* Re3Ni4(105) slab (I4/mmm), spin-paired calculation: r2SCAN meta-GGA surface energy per unit area 2.7 J/m2
* BaAg2MnV2O8 (P-3), (0001) surface: r2SCAN+U surface energy per unit area 0.6 J/m2
* NaErMo2O8(114) slab (I-4): r2SCAN meta-GGA surface energy per unit area 0.7 J/m2
* NbVCo(100) slab (Amm2): r2SCAN meta-GGA surface energy per unit area 2.7 J/m2
* bismuth arsenate (BiAsO4) (I4_1/a), (112) surface plane: r2SCAN+rVV10 surface energy per unit area 0.9 J/m2
* cesium trifluoromethoxide (CsCOF3) (P2_1/c), (10-1) surface plane: r2SCAN+rVV10 surface energy per unit area 0.2 J/m2
* Ba3Pt2Zn2As4(0001) slab (P-3m1): r2SCAN meta-GGA surface energy per unit area 0.6 J/m2
* CaMg4Zn(001) slab (Pmma): DFT (PBEsol) surface energy per unit area 0.7 J/m2
* t-hafnia(101) slab: r2SCAN meta-GGA surface energy per unit area 1.3 J/m2
* MoNi8 (I4/mmm), (411) surface, no spin: DFT (PBEsol) surface energy per unit area 2.7 J/m2
* ThCr2Si2-type LaCo2Si2 (I4/mmm), (001) surface: r2SCAN meta-GGA surface energy per unit area 1.4 J/m2
* NiO (Fm-3m), (100) surface: r2SCAN+rVV10 surface energy per unit area 1.4 J/m2
* lanthanum stannate (La2Sn2O7) (P-1), (001) surface plane: r2SCAN meta-GGA surface energy per unit area 0.9 J/m2
* K4BeAs2 (R-3m), (10-17) surface: r2SCAN meta-GGA surface energy per unit area 0.3 J/m2
* K2AlF5 (P4/mmm), (111) surface: r2SCAN meta-GGA surface energy per unit area 0.4 J/m2
* InBi2Te(001) slab (P4/mmm): r2SCAN+rVV10 surface energy per unit area 0.4 J/m2